1. HfNbC$_{2}$ [#166], fixed TaNbC$_{2}$ cell: r2SCAN density of states within about 0.2 eV of the Fermi level 0.241 states/eV per atom